1. Gd2Au2Sn in P4/mbm: DFT (r2SCAN) net spin moment 0.00 μB/atom
2. Au7Al intermetallic in Fm-3m: DFT (r2SCAN) absorption cross section per unit volume of a small sphere in water from 400 to 700 nm 25 μm²/μm³, absorption cross section per unit volume of a small sphere in water from 700 to 1350 nm 2.4 μm²/μm³
3. AgFeSi2O6 in C2/c: r2SCAN+U dE_g/dP 12.0 meV/GPa, computed derivative of the band gap with respect to ln V -1.58 eV, computed direct-gap volume deformation potential a_V -1.60 eV, volume dependence of the magnetic moment, ∂ln m/∂ln V 0.07, bulk modulus B 132 GPa
4. gold vanadium telluride (Au3VTe4) in P-43m: r2SCAN+rVV10 energy above the convex hull 104 meV/atom, energy of cohesion 3.44 eV atom⁻¹, density ρ 8.12 g/cm³, spin-orbit-corrected formation energy per atom -0.142 eV atom⁻¹
5. C13H18BrNO in P21: r2SCAN+rVV10 mean atomic volume 9.0 Å³/atom
6. Y2Pt9Cu intermetallic in P4/mmm: DFT (r2SCAN) density of states at the Fermi level 0.88 per eV per atom
7. barium indium germanide (Ba2InGe) in Amm2: DFT (r2SCAN) occupation n_5p per Ba atom 6.0, E_F-referenced center of mass of the occupied Ba 5p partial DOS -14.09 eV, occupation n_5s per In atom 1.5, E_F-referenced center of mass of the occupied In 5s partial DOS -5.12 eV, occupation n_5p per In atom 2.7, E_F-referenced center of mass of the occupied In 5p partial DOS -1.68 eV
8. LiScTiO4 in Imma: DFT (r2SCAN) magnitude of e²qQ/h at the Sc site 18.5 MHz, highest NQR transition frequency for Sc 3.84 MHz, principal component of the electric field gradient at the titanium site -3.13 ×10²¹ V/m², asymmetry parameter of the electric field gradient at Ti 0.71, magnitude of e²qQ/h at the Ti site 18.7 MHz, highest NQR transition frequency for Ti 3.78 MHz
9. SnN2Te2 in C2/m: r2SCAN+rVV10 ε″ (interband, 3 eV) 8.6, ε″ (interband, 5 eV) 8.0
10. HfZrTiNi2Pd2As4 in Pm: DFT (r2SCAN) bulk resistivity times mean free path along the axis where the product is largest 308 ×10⁻¹⁶ Ω m²
11. strontium palladium silver arsenide (Sr2Pd3AgAs4) in P-4m2: DFT (r2SCAN) absorption cross section per unit volume of a small sphere in water from 400 to 700 nm 32 μm²/μm³, absorption cross section per unit volume of a small sphere in water from 700 to 1350 nm 5.3 μm²/μm³
12. HgSbAs in P3m1: r2SCAN+rVV10 principal component of the electric field gradient at the antimony site -4.61 ×10²¹ V/m², asymmetry parameter of the electric field gradient at Sb 0.00, magnitude of e²qQ/h at the Sb site 60.5 MHz, highest NQR transition frequency for Sb 18.2 MHz, principal component of the electric field gradient at the arsenic site -0.63 ×10²¹ V/m², asymmetry parameter of the electric field gradient at As 0.00
13. calcium manganese selenide (CaMnSe2) in P-3m1: DFT (r2SCAN) magnitude of e²qQ/h at the Mn site 1.23 MHz, highest NQR transition frequency for Mn 0.369 MHz, principal component of the electric field gradient at the selenium site 0.50 ×10²¹ V/m², asymmetry parameter of the electric field gradient at Se 0.47
14. lanthanum gallium antimonide (La2GaSb) in Cmcm: r2SCAN+rVV10 shortest Ga–Ga bond length 2.77 angstrom, minimum La–Sb interatomic distance 3.19 angstrom
15. Fr2Hf(BO3)2 in R-3m: DFT (r2SCAN) m*_DOS (electrons) 0.47 m₀, effective density of states in the conduction band at 300 K 8.1e+18 per cm³, energy distance from the lowest conduction band to the next 1.40 eV, effective mass of a hole (m*_h) 2.0 m₀, hole density-of-states effective mass 3.5 m₀, N_V (300 K) 1.7e+20 per cm³
16. ScAu4Zn6 intermetallic in P-6m2: DFT (r2SCAN) minimum Au–Zn interatomic distance 2.53 angstrom, minimum Sc–Au interatomic distance 3.07 angstrom